Within DFT-LDA, K6S4Zn (space group P6_3mc) (-0.75% strain applied along the [11-20] axis) (remark: doubtful) is found to have a reciprocal of the direction-averaged inverse hole effective mass of 1.288 m_e. Within GGA-PBEsol, GaN3ScY (space group P3m1) (+1% strain applied along the [11-20] axis) is found to have a reciprocal of the direction-averaged inverse hole effective mass of 0.631 m_e, a strain-induced change in total energy of 0.609 meV/atom and a longitudinal stress in uniaxial tension (+) or compression (−) of 1.718 GPa. indium niobate (space group Cmmm) (in the BiNbO4 lattice) was studied in GGA-PBEsol, where its reciprocal of the direction-averaged inverse hole effective mass equals 2.319 m_e. LaScO3 (space group P3m1) was studied in GGA-PBEsol, where its reciprocal of the direction-averaged inverse hole effective mass equals 1.969 m_e. HgPb2S4Zn (space group Cm) was studied in GGA-PBEsol, where its reciprocal of the direction-averaged inverse hole effective mass equals 1.051 m_e. lead metavanadate (space group Pnma) ([001]–[010] shear strain: +1.2%) was studied in GGA-PBEsol, where its reciprocal of the direction-averaged inverse hole effective mass equals 1.675 m_e, its strain-induced change in total energy equals 0.251 meV/atom and its tangential stress equals 0.539 GPa. Cd2MnSeTe2 (space group Imm2) (-3% equibiaxial strain in (001), other strain components zero) was studied in GGA-PBEsol (remark: doubtful: the gap is so narrow that the bands may be inverted), where its reciprocal of the direction-averaged inverse hole effective mass equals 0.137 m_e. Within GFN1-xTB (tight binding), ordered W0.25Mo0.75S2 (space group Pmm2) (+2% equibiaxial strain in (010), other strain components zero) (remark: doubtful: it relaxed to a cell whose proportions differ from the given one's by over 8%) is found to have a reciprocal of the direction-averaged inverse hole effective mass of 0.905 m_e, a strain-induced change in total energy of 8.631 meV/atom and an average in-plane normal stress (+ tensile, − compressive) of 3.788 GPa. Within GGA-PBE, ordered Ga0.4Al0.6As (space group R3m) (-3% (10-10) biaxial strain) is found to have a reciprocal of the direction-averaged inverse hole effective mass of 0.158 m_e, a strain-induced change in total energy of 19.26 meV/atom and an average in-plane normal stress (+ tensile, − compressive) of -4.442 GPa. CaCuV4O12 (space group P-1) (+1.5% biaxial strain in the (001) plane, other dimensions held) was studied in GGA-PBE (remark: doubtful), where its reciprocal of the direction-averaged inverse hole effective mass equals 3.436 m_e. LiNa5S6 (space group Amm2) (+0.8% (010) biaxial strain) was studied in GGA-PBEsol, where its reciprocal of the direction-averaged inverse hole effective mass equals 0.939 m_e, its strain-induced change in total energy equals 0.372 meV/atom and its average in-plane normal stress (+ tensile, − compressive) equals 0.504 GPa. Within GGA-PBE, TiSiO4 (space group P-6m2) (+3% uniaxial strain along [1-100]) (remark: doubtful) is found to have a reciprocal of the direction-averaged inverse hole effective mass of 1.713 m_e. lanthanum aluminate (space group I4/mcm) ([110]–[001] shear strain: +1.5%) was studied in r2SCAN meta-GGA (remark: doubtful), where its reciprocal of the direction-averaged inverse hole effective mass equals 1.535 m_e. O9Pb3Ti2Zr (space group Pmm2) (-1% (001) biaxial strain) was studied in r2SCAN meta-GGA (remark: doubtful), where its reciprocal of the direction-averaged inverse hole effective mass equals 0.541 m_e. Within GGA-PBEsol, Hf2O8TiZr (space group Pmm2) is found to have a reciprocal of the direction-averaged inverse hole effective mass of 2.618 m_e. Within GGA-PBE, ordered Ge0.5Si0.5C (space group P-4m2) (-2.25% (001) biaxial strain) is found to have a reciprocal of the direction-averaged inverse hole effective mass of 0.414 m_e, a strain-induced change in total energy of 14.25 meV/atom and an average in-plane normal stress (+ tensile, − compressive) of -9.302 GPa. Within GGA-PBE, BGaP2 (space group R3m) is found to have a reciprocal of the direction-averaged inverse hole effective mass of 0.261 m_e, a VRH shear modulus G of 77.93 GPa, an aggregate Young's modulus Y (VRH) of 186.6 GPa, an elastic constant C11 of 199.1 GPa and an elastic constant C12 of 46.55 GPa. Within revPBE+D3(BJ), GeN8Si3Sn2 (space group Pm) (+0.75% (001) biaxial strain) (remark: doubtful) is found to have a reciprocal of the direction-averaged inverse hole effective mass of 3.168 m_e. TaNb2VO10 (space group P-4) (-3.6% biaxial strain in the (001) plane, other dimensions held) was studied in GGA-PBEsol (remark: doubtful), where its reciprocal of the direction-averaged inverse hole effective mass equals 1.704 m_e. ordered AlSe0.75S0.25 (space group P3m1) was studied in r2SCAN+D3(BJ), where its reciprocal of the direction-averaged inverse hole effective mass equals 0.550 m_e, its VRH shear modulus G equals 19.11 GPa, its aggregate Young's modulus Y (VRH) equals 47.77 GPa, its elastic constant C11 equals 104.7 GPa and its elastic constant C12 equals 28.26 GPa. Within PBE+D3(BJ), MgZn3Se4 (space group Cm) is found to have a reciprocal of the direction-averaged inverse hole effective mass of 0.327 m_e. Within WC, wurtzite aluminum phosphide (space group P6_3mc) is found to have a reciprocal of the direction-averaged inverse hole effective mass of 0.444 m_e. ordered Si2.5Ge0.5N4 (space group Pm) was studied in r2SCAN meta-GGA, where its reciprocal of the direction-averaged inverse hole effective mass equals 1.075 m_e. Within GGA-PBE, HfMgO7Si2 (space group C2) (+2.4% equibiaxial strain in (010), other strain components zero) is found to have a reciprocal of the direction-averaged inverse hole effective mass of 2.632 m_e, a strain-induced change in total energy of 13.12 meV/atom and an average in-plane normal stress (+ tensile, − compressive) of 7.086 GPa. ordered Sn0.5Si0.5O2 (space group Pc) (-2% (001) biaxial strain) was studied in DFT-LDA (remark: doubtful), where its reciprocal of the direction-averaged inverse hole effective mass equals 2.477 m_e. HfZr3S8 (space group P1) was studied in r2SCAN meta-GGA, where its reciprocal of the direction-averaged inverse hole effective mass equals 0.487 m_e. Within r2SCAN meta-GGA, Br5Cs3Zn (space group I4/mcm) (-1.5% (001) biaxial strain) (remark: doubtful) is found to have a reciprocal of the direction-averaged inverse hole effective mass of 2.104 m_e. Within r2SCAN meta-GGA, HfLaNaO6Sn (space group I-4) (-1.6% strain applied along the [110] axis) is found to have a reciprocal of the direction-averaged inverse hole effective mass of 1.754 m_e, a strain-induced change in total energy of 2.887 meV/atom and a longitudinal stress in uniaxial tension (+) or compression (−) of -4.311 GPa. Within GGA-PBEsol, ordered Hf0.25Ti0.75O2 (space group C2/m) is found to have a reciprocal of the direction-averaged inverse hole effective mass of 2.582 m_e. ordered In0.5Al0.5As (space group P3m1) (+3.6% strain applied along the [0001] axis) was studied in GLLB-SC, where its reciprocal of the direction-averaged inverse hole effective mass equals 0.173 m_e. A two-dimensional crystal of Hf2S2Se4Zr was studied in r2SCAN+rVV10, where its reciprocal of the direction-averaged inverse hole effective mass equals 0.223 m_e. La2O6ScY (space group P4/mmm) was studied in GGA-PBE (remark: doubtful), where its reciprocal of the direction-averaged inverse hole effective mass equals 0.688 m_e.